Computed values

r2SCAN meta-GGA gives Ir5Ag3S9 in R-3 an electronic contribution to the dielectric constant from r2SCAN of 12.99.